At the transition-state theory on ωB97M-V//r2SCAN+rVV10 level, the reaction Si-H* + AlMe3 → Si-AlMe2* + CH4 (ligand exchange on a hydrogen-ended surface) on Si(100)-(2×1), with one H on each dimer atom (1.18 nm² cell) (remark: not checked against measurements) shows a log10(rate/s⁻¹) per free site from the gas at 1 Torr, 100 °C of -10.3, a log10(rate/s⁻¹) per free site from the gas at 1 Torr, 200 °C of -8.1, a log10(rate/s⁻¹) per free site from the gas at 1 Torr, 300 °C of -6.7, a log10(rate/s⁻¹) per free site from the gas at 1 Torr, 400 °C of -5.6, a log10 of the surface reaction rate constant in s⁻¹, starting from the adsorbed state, at 100 °C of -4.5 and a log10 of the surface reaction rate constant in s⁻¹, starting from the adsorbed state, at 200 °C of -0.9.
At the transition-state theory on HSE06-D3(BJ)//r2SCAN+rVV10 level, the etch step (*O)3Si(OH) + HF(g) → (*O)2SiF(OH) + *OH (HF breaking the Si-O back bond) on amorphous SiO2 with 4.1 OH per nm² (at a site where one Si atom starts bonded to O at 1.59, O at 1.61, O at 1.64, O at 1.65 Å, 1.45 nm² cell) (remark: r2SCAN+rVV10 missed its lab check on barriers; a higher saddle may lie on the way; one patch of a glass that a learned potential made; one site of one small amorphous model; the surface is metastable, as it has a lower form) shows a log10(rate/s⁻¹) per free site, from the gas at 1 Torr and 250 °C of -5.1, a log10(rate/s⁻¹) per free site, from the gas at 1 Torr and 600 °C of -2.1, a log10 of the surface reaction rate constant in s⁻¹ at 25 °C, from the adsorbed state of -11.2, a log10 of the surface reaction rate constant in s⁻¹ at 250 °C, from the adsorbed state of -1.0 and a log10 of the surface reaction rate constant in s⁻¹ at 600 °C, from the adsorbed state of 4.5.